Calculated properties

reaction Rh(EtCp)(cod)* → Rh(cyclo[C(CHCH3)CHCHCHCH])(cod)* + H* on Rh(111) precovered with 5.7 NH per nm², 1.57 nm² cell, cod: 1,5-cyclooctadiene
functional: RPBE//rev-vdW-DF2
remark: it binds differently on the clean surface
transition-state energy relative to that on the clean surface, both referenced to the gas phase: 1.63 eV

V_O containing one H in amorphous Al_1Sn_2Zn_4O_x, mean over sites, Fermi level at the conduction band minimum, against ½O2 and ½H2
functional: HSE06 (relaxed in HSE06)
remark: a learned potential made the glass; not checked against measurements
charged-state formation energy (q = +1): 2.99 eV

clean Au(111), ordered monolayer of the carboxylic acid C13H23F3O2 (R-COOH → RCOO* + ½ H2, R = 12,12,12-trifluorododecyl), 3.92 molecules per nm², 2 per cell
functional: rev-vdW-DF2
remark: not checked against measurements; without the herringbone reconstruction
energy of reaction per attached molecule starting from the unfunctionalised substrate and the gas (negative if downhill): -0.65 eV
areal reaction energy ΔE/A (uncoated surface and gas as reference, ΔE < 0 favorable): -2.6 eV/nm²
work function of the bare surface: 5.49 eV

magnesium monoxide, platinum-for-magnesium substitution, charge -1, spin 1/2, about D4h symmetry, nucleus: O with 5 Mg at 1.99 to 2.13 Å and 1 Pt at 2.25 Å, 2.25 Å from the atom with the most spin, mean of 4 alike
functional: r2SCAN on HSE06 geometries
¹⁷O NQCC: -2.50 MHz
spin-up minus spin-down electron count in the atom's Voronoi cell: 0.075 electrons

the gas-phase protolysis Ru(C2H5)Cp(CO)2 + CH3CH2OH → Ru(CH3CH2O)Cp(CO)2 + C2H6
functional: ωB97M-V//ωB97X-D3(BJ)
Eckart tunnelling factor κ at 100 °C for the highest TS: 2.2
Eckart tunnelling factor κ at 200 °C for the highest TS: 1.6
Eckart tunnelling factor κ at 300 °C for the highest TS: 1.4
Eckart tunnelling factor κ at 400 °C for the highest TS: 1.2

bare RuAl(110), C atom (bonded to H, 2 C and Mg; one of 2 alike) of intact adsorbed MgCp2, coverage 1.00 per nm²
functional: r2SCAN+rVV10
remark: partly dissociated, with a bond stretched by over 18%; at best metastable, as a reacted form is lower
d(C–H): 1.09 Å
internuclear distance of the carbon-carbon bond: 1.42 Å
d(C–Mg): 2.40 Å
height z (z = 0 at the top heavy atom of the adsorbate-free surface): 3.6 Å

Langmuir–Hinshelwood step ZrBr2* + H* → ZrBr* + HBr* on Si-terminated ZrSi2(021) (axes c < a < b)
functional: r2SCAN+rVV10//rev-vdW-DF2
remark: the same calculation in rev-vdW-DF2 missed its lab check; only an estimate, as no saddle converged; the top lies below the separated reactants or products
activation energy relative to the separately adsorbed reactants: 2.24 eV

In-Ga-Zn oxide (amorphous, 1:1:2 metal atomic ratio), hydroxyl's H at interstitial H (charge +1)
functional: LAK on r2SCAN geometries
remark: such values missed their lab check, which had only other elements; a learned potential made the glass; some sites include a lasting rearrangement of the glass
mean magnitude of the ²H quadrupolar coupling constant C_Q over the 3 sites whose O is bonded to 1 In and 1 Ga: 0.214 MHz
size of the quadrupole coupling C_Q of ²H (mean over the 3 sites where its O is bonded to 1 In, 1 Ga and 1 Zn): 0.215 MHz
mean magnitude of the ²H quadrupolar coupling constant C_Q over the 9 sites whose O is bonded to 1 In and 2 Zn: 0.224 MHz
magnitude of the ²H quadrupole coupling constant C_Q (e²qQ/h), mean of 3 sites whose O bonds to 3 Zn: 0.259 MHz

ZrS2 monolayer supported on a polar α-In2Se3-like Al2Se3 monolayer, 1×1 on 1×1 cells, the polar layer strained to fit, the polar layer's dipole towards ZrS2, which lies on its fourfold side
functional: r2SCAN+rVV10
remark: not checked against measurements; rough, as the gap is nearly or fully closed
energy of the ZrS2 valence-band top with respect to the polar layer's valence-band top: -1.521 eV
EV − E_vac for ZrS2 (E_vac taken beneath the polar layer): -8.188 eV
E_CBM(ZrS2) − E_CBM(polar layer): -1.920 eV
ZrS2 CBM referenced to the vacuum level on the polar-layer side: -6.666 eV

clean Co(0001), ordered monolayer of the alcohol C12H26O (R-OH → RO* + ½ H2, R = dodecyl), 4.76 molecules per nm², 1 per cell
functional: r2SCAN+rVV10 on rev-vdW-DF2 geometries
remark: not checked against measurements
energy of reaction per attached molecule starting from the unfunctionalised substrate and the gas (negative if downhill): -1.95 eV
work function of the bare surface: 5.12 eV

the second transition state in the aqueous oxidation of the Si-Si bond of Si(OH)3-Si(SiH3)(GeH3)2 (a cluster model of SiGe) by H2O2, 3 further explicit waters, etchant at 1 mol/L, multistep oxidation; at this point: Si-O forms, Si-Si breaks, O-O breaks and 2 H transfers
functional: ωB97M-V/SMD//B3LYP-D4
Wiberg bond index of the Si–Si bond to the leaving group: 0.62
IAO charge on the central Si atom: 1.65 e
charge of the departing Si atom in the intrinsic atomic orbital basis: -0.12 e

Ir atom inserted into amorphous CaMgSi2O6, charge +1, mean over cells
functional: PBEsol on r2SCAN geometries
remark: not checked against measurements; a learned potential made the glass
ΔE‡ for 10 Å migration from the lowest-energy site: 3.01 eV

polar orthorhombic (Pca21) HfO2 with Sc on 12.5% of the cation sites and compensating vacancies on 3.12% of the O sites, clamped to the polar phase's (111) plane at -2% biaxial strain, in its own lowest orientation, one quasi-random Hf28Sc4O62 cell
functional: HSE06 on r2SCAN+rVV10 geometries
remark: not checked against measurements
top of the occupied states relative to that of the polar orthorhombic Pca2_1 film, anion-aligned: 0.00 eV
CBM relative to the polar Pca21 film's CBM, anion-aligned: 0.01 eV

monoclinic HfO2 (P21/c), C on O's site next to a vacancy of O, on the O site with 4 Hf neighbours at a mean 2.20 Å and the O site with 3 Hf neighbours at a mean 2.08 Å, net spin 1 μB at charge +3 and 0 μB at charge +2, in a metastable form at charge +3
functional: HISS
remark: it has rearranged away from the named sites; one charge is never the lowest (negative U); such values missed their lab check
emission FWHM at 0 K for electron capture in charge state +3: 0.49 eV

In-adatom-stabilized clean InN(0001)-(2×2) surface, neutral B atom on In's site, 1.30 nm² cell
functional: HSE06-D3(BJ)//r2SCAN+rVV10
remark: r2SCAN+rVV10 missed its lab check; includes a rearrangement of the surface
layer-5-to-adatom-position segregation energy, negative if favored: 0.26 eV
segregation energy from the fifth atomic layer to an adatom-bearing site in the top atomic layer (negative if favorable): -1.62 eV

SiO2 on the polar planes of GaN, Ga atom (bonded to 3 O at 1.77 to 1.95 Å and 1 N at 1.95 Å; 2.4 Å from the defect's centre; 1.2 Å into the amorphous SiO2 from the interface at the N face (000-1) of GaN) at interstitial H (charge +1; 3.4 Å into the amorphous SiO2 from the interface at the N face (000-1) of GaN) in a stack
functional: r2SCAN ΔSCF on HSE06 geometries
remark: atoms' shifts narrowly missed their lab check; one small model of the interface; includes this model's interface dipole
ΔBE(Ga 2p) vs. the interior average of defect-free GaN: 1.18 eV